Computed values

[optB88-vdW//rev-vdW-DF2] CH3C(O)NCH* on Cu(111) (remark: the same calculation in rev-vdW-DF2 missed its lab check): formation energy (against CH4(g), NH3(g), H2O(g) and H2(g)) = 4.49 eV
[rev-vdW-DF2] cyclo[CH(O)CHCH2CH2CHCH] adsorbed on Rh(211) (remark: this method missed its lab check): formation energy (against H2O(g), CH4(g) and H2(g)) = 5.10 eV